First-principles data

Within r2SCAN, Cd$_{3}$Mg$_{2}$SeTe$_{4}$ (R3m) is found to have a ρ of 4.859 g/cm³, a mean distance to the closest neighbouring atom of 2.761 Å, a lattice parameter a of 4.554 Å, a c of 55.66 Å and an avg. NN distance at the Mg site (4 neighbors) of 2.789 Å.
NaLiZrF6 (P312) was studied in r2SCAN, where its ρ equals 3.284 g/cm³, its mean distance to the closest neighbouring atom equals 2.052 Å, its lattice parameter a equals 5.293 Å, its c equals 4.901 Å and its avg. NN distance at the Na site (6 neighbors) equals 2.326 Å.